DFT results

Q: What does rev-vdW-DF2 give for the band of the rock of CH3 bonded to N (the 2nd highest in wavenumber of 3 such; 3 modes per cell) at the reacting site after the step Mg-O-H* + Hf(NMe2)4 → Mg-O-Hf(NMe2)3* + HNMe2 (earlier: MgCp2 binds at O-H and loses Cp as CpH, then H2O replaces the grafted group's Cp with OH, releasing CpH) on α-cristobalite SiO2(101) with 4.9 single silanols per nm² (1.6 nm² cell) (remark: not checked against measurements; the product may have lower forms)?
A: The I$_{IR}$ per cell (E ⊥ surface) is 3.1 km/mol.